Simulation summary

We ran DFT (r2SCAN) on a neutral As-on-Ca antisite in Ca2Pd3AgAs4 [P-4m2] (40-atom cell) and found that its average outward breathing displacement of the defect's nearest neighbours is -0.004 Å and its maximum host-atom displacement is 0.158 Å.
When a neutral N vacancy (site 5 of 7) in monoclinic Sc4Al3N7 [Cm] (supercell of 42 atoms) is calculated with DFT (r2SCAN), the average outward breathing displacement of the defect's nearest neighbours is 0.060 Å and the maximum host-atom displacement is 0.110 Å.